{"compound": "Mg2C3", "space_group": "Pnnm", "system": "Re substituting for Mg, 6.25% Re", "method": "r2SCAN+D3(BJ)", "total magnetization of the cell [Bohr magnetons]": 1, "largest atomic spin magnetic moment [Bohr magnetons]": 0.362}
{"compound": "Mg4ZrZn5", "space_group": "P4/mmm", "system": "(110) surface, 9.1 Å film", "method": "r2SCAN+D3(BJ)", "density of electronic states g(E) within roughly 0.2 eV on either side of the Fermi level [states/eV per atom]": 0.432}
{"compound": "Fe₇Ga", "space_group": "I4/mmm", "system": "neutral gallium vacancy, 32-atom simulation cell", "method": "MS0", "density of electronic states g(E) within roughly 0.4 eV on either side of the Fermi level [states/eV per atom]": 0.809, "spin polarisation near the Fermi level [%]": -25.53, "total magnetization of the cell [Bohr magnetons]": 69.81, "largest atomic spin magnetic moment [Bohr magnetons]": 2.706}
{"compound": "ZrFeNiSi2", "space_group": "I-4m2", "method": "r2SCAN meta-GGA", "second-order elastic constant C33 [GPa]": 339.2, "second-order elastic constant C44 [GPa]": 120.9, "ν_VRH": 0.249, "polycrystalline longitudinal sound velocity [km/s]": 7.342, "transverse sound velocity vt of the polycrystalline aggregate [km/s]": 4.246, "elastic-constant Debye temperature TD [K]": 589.6}
{"compound": "NaPoSe2", "space_group": "I41/amd", "method": "AM05", "density of electronic states g(E) within roughly 0.2 eV on either side of the Fermi level [states/eV per atom]": 0.224}
{"compound": "Ga₃NPSb", "space_group": "Cm", "method": "MACE-MPA-0 (machine-learned potential)", "softest optical mode frequency at q = 0 (negative if unstable) [cm-1]": 68.27}
{"compound": "La8Co3Pd", "space_group": "R-3m", "method": "DFT (PBEsol)", "formation energy from the elements [eV atom⁻¹]": -0.16}
{"compound": "(112̄0)-oriented Sc₄Pd₂NiZn surface", "space_group": "R3̄m", "system": "11.5 Å thin film", "method": "DFT (PBEsol)", "density of electronic states g(E) within roughly 0.2 eV on either side of the Fermi level [states/eV per atom]": 0.801}
{"compound": "Ba₂S", "space_group": "P4/nmm", "system": "selenium replacing sulfur, 1 of 8 replaced", "method": "r2SCAN meta-GGA", "a-axis length [Å]": 4.571, "lattice parameter c [Å]": 12.84, "average distance from the dopant site to its 6 nearest neighbors [Å]": 3.266, "relative change in mean atomic volume [%]": 1.014}
{"compound": "(112̄0)-oriented Ru₅Pt surface", "space_group": "P6̄m2", "system": "4.1 Å thin film", "method": "DFT (PBEsol)", "electron work function [eV]": 4.72}
{"compound": "YScIn₆", "space_group": "P4/mmm", "method": "HSE06 hybrid DFT", "density of electronic states g(E) within roughly 0.4 eV on either side of the Fermi level [states/eV per atom]": 0.372}
{"compound": "Ta₄Rh₅In", "space_group": "P4/mmm", "method": "DFT (PBEsol)", "K0 [GPa]": 237}
{"compound": "Y₇RuI₁₂", "space_group": "R3̄", "system": "zirconium replacing yttrium (6-fold site), 1 of 14 replaced", "method": "HSE06 hybrid DFT", "total magnetization of the cell [Bohr magnetons]": 6.951, "largest atomic spin magnetic moment [Bohr magnetons]": 1.632}
{"compound": "tantalum disulphide", "space_group": "R3̄m", "system": "zinc replacing tantalum, 1 of 8 replaced", "method": "rVV10", "density of electronic states g(E) within roughly 0.4 eV on either side of the Fermi level [states/eV per atom]": 0.388}
{"compound": "Ta₃V₈Au", "space_group": "P3m1", "system": "scandium replacing tantalum (next to 3 Au, 1 Ta and 12 V), doped with 11.1% scandium", "method": "r2SCAN meta-GGA", "a-axis length [Å]": 5.034, "lattice parameter c [Å]": 8.134, "average distance from the dopant site to its 16 nearest neighbors [Å]": 2.993, "relative change in mean atomic volume [%]": 0.674}
{"compound": "MnFe₃B₄", "space_group": "Pmm2", "system": "ruthenium replacing iron (site 3 of 3), 1 of 12 replaced", "method": "DFT (PBEsol)", "a-axis length [Å]": 2.882, "cell parameter along the b axis [Å]": 2.956, "lattice parameter c [Å]": 7.472, "average distance from the dopant site to its 7 nearest neighbors [Å]": 2.188, "relative change in mean atomic volume [%]": 1.793}
{"compound": "Mg₂Ga₂AlVS₆Se₂", "space_group": "Cm", "method": "DFT (PBEsol)", "largest atomic spin magnetic moment [Bohr magnetons]": 1.659, "median optical transition energy [eV]": 4.551, "E_mix (ref. MgGaAlS₃Se and MgGaVS₃Se, both Cm) [meV per atom]": -0.737}
{"compound": "Mg₄NiAu₂", "space_group": "R3̄m", "system": "neutral antisite gold on the magnesium sublattice (7-fold site), 28-atom simulation cell", "method": "DFT (PBEsol)", "density of electronic states g(E) within roughly 0.4 eV on either side of the Fermi level [states/eV per atom]": 0.366}
{"compound": "GeBrAt", "space_group": "P3m1", "system": "neutral germanium vacancy, 27-atom simulation cell", "method": "r2SCAN+rVV10", "calculated largest energy gap near the Fermi level [eV]": 1.898, "calculated E_gap (HOMO-LUMO) [eV]": 0.000}
{"compound": "NaSr₂TlCl₆", "space_group": "R3", "system": "silver replacing strontium (site 2 of 2), 1 of 8 replaced", "method": "r2SCAN meta-GGA", "a-axis length [Å]": 7.396, "lattice parameter c [Å]": 19.48, "average distance from the dopant site to its 6 nearest neighbors [Å]": 2.670, "relative change in mean atomic volume [%]": -2.746}
{"compound": "SnAl₄O₇", "space_group": "Pmn2₁", "method": "HSE06 hybrid DFT", "a-axis length [Å]": 12.70, "cell parameter along the b axis [Å]": 5.189, "lattice parameter c [Å]": 5.003}
{"compound": "ordered Sr₀.₅Ca₁.₅RhAgN", "space_group": "Fmmm", "method": "DFT (PBEsol)", "density of electronic states g(E) within roughly 0.4 eV on either side of the Fermi level [states/eV per atom]": 0.384, "Voigt–Reuss–Hill shear modulus [GPa]": 41.04, "Young's modulus (Voigt–Reuss–Hill average) [GPa]": 105.0, "Γ-point frequency of the computational cell's topmost phonon branch [cm-1]": 829.0, "E_mix (ref. Ca₂RhAgN and Sr₂RhAgN, both P4/mmm) [meV per atom]": 11.49, "ν_VRH": 0.279}
{"compound": "In₅GaSe₆", "space_group": "P3m1", "system": "lead replacing indium (site 2 of 5), 1 of 20 replaced", "method": "DFT-LDA", "remark": "doubtful: the moment doesn't fit the electron count, so bands are partly filled on this k-mesh", "total magnetization of the cell [Bohr magnetons]": 0.614, "largest atomic spin magnetic moment [Bohr magnetons]": 0.190}
{"compound": "Cs2Hg3Sn2S8", "space_group": "P-1", "system": "Bi substituting for Hg (3-fold site), 1 in 6", "method": "DFT-LDA", "remark": "doubtful: it includes the strain energy of another functional's geometry", "substitution energy [eV]": 0.94}
{"compound": "(101̄0)-oriented TiPdAl surface", "space_group": "P6₃/mmc", "system": "11.5 Å thin film", "method": "EAM (force field)", "surface energy per unit area [J m⁻²]": 1.34}
{"compound": "(001)-oriented NbMo surface", "space_group": "Fd3̄m", "system": "12.8 Å thin film", "method": "r2SCAN meta-GGA", "surface energy per unit area [J m⁻²]": 3.26}
{"compound": "ScCoNiGa", "space_group": "F4̄3m", "system": "neutral antisite scandium on the cobalt sublattice, 32-atom simulation cell", "method": "PBEsol+DMFT", "largest paramagnetic-state d-shell local moment at long times [Bohr magnetons]": 0.597, "largest instantaneous d-shell magnetic moment [Bohr magnetons]": 1.474}
{"compound": "YAu4", "space_group": "C2/m", "system": "Ag substituting for Au, 1 in 24", "method": "MACE-MPA-0 (machine-learned potential)", "substitution energy [eV]": 0.27}
{"compound": "YTaN₂", "space_group": "R3̄m", "system": "sulfur replacing nitrogen, 1 of 14 replaced", "method": "optB88-vdW", "remark": "doubtful: it includes the strain energy of another functional's geometry", "substitution energy [eV]": 2.05}
{"compound": "SnGe4O9", "space_group": "C2", "system": "neutral Cu interstitial, 28-atom cell, from the pure elements", "method": "vdW-DF2", "remark": "doubtful: it includes the strain energy of another functional's geometry", "defect formation enthalpy ΔHf [eV]": 2.25}
{"compound": "ZrTaMo₂S₈", "space_group": "Pmm2", "method": "rev-vdW-DF2", "density of electronic states g(E) within roughly 0.4 eV on either side of the Fermi level [states/eV per atom]": 0.534}
{"compound": "(010)-oriented LaCu₂F₆ surface", "space_group": "C2/m", "system": "4.1 Å thin film", "method": "DFT (PBEsol)", "electron work function [eV]": 5.47}